Simulation summary

zinc-blende aluminium arsenide, F interstitial, in the q = -1 charge state | r2SCAN | fluorine–aluminum distance for the 2 closest aluminum neighbors: 1.96 Å | F–Al bond-stretching stiffness for each of the 2 Al atoms closest to F: 1.3 eV/Å² | distance from F to each of its 3rd to 4th closest Al neighbors: 2.62 Å | spring constant for stretching between fluorine and the 3rd to 4th closest aluminum atoms: -1.0 eV/Å² | nearest-neighbor F–As distance: 2.78 Å | radial force constant of the shortest F–As pair: 3.4 eV/Å²